## rubidium auride in Pm-3m, no. 221
DFT (PBE) results
remark: without LO-TO splitting
highest-frequency Γ mode without LO–TO splitting: 60 cm⁻¹

## Ni3Co3Al2 in P-6m2, no. 187
SevenNet-l3i5 (machine-learned potential) results
remark: without LO-TO splitting
highest-frequency Γ mode without LO–TO splitting: 338 cm⁻¹

## SnF2Br2 in Cmmm, no. 65, +2.4% (010) biaxial strain, out-of-plane dimension fixed
r2SCAN+D3(BJ) results
remark: without LO-TO splitting
highest-frequency Γ mode without LO–TO splitting: 339 cm⁻¹

## antiperovskite CdCNi3 in Pm-3m, no. 221
MACE-MPA-0 (machine-learned potential) results
remark: without LO-TO splitting
highest-frequency Γ mode without LO–TO splitting: 438 cm⁻¹

## AgBP2S6, sheet, under an in-plane biaxial strain of -1.5%
MACE-MPA-0 (machine-learned potential) results
remark: without LO-TO splitting
highest-frequency Γ mode without LO–TO splitting: 632 cm⁻¹

## GaAl2F9 in P4/mmm
SevenNet-l3i5 (machine-learned potential) results
remark: without LO-TO splitting
highest-frequency Γ mode without LO–TO splitting: 690 cm⁻¹

## B11 TiAg
DFT (r2SCAN) results
remark: without LO-TO splitting
highest-frequency Γ mode without LO–TO splitting: 301 cm⁻¹

## MoCrO5S in Pm, no. 6
r2SCAN+rVV10 results
remark: without LO-TO splitting
highest-frequency Γ mode without LO–TO splitting: 1040 cm⁻¹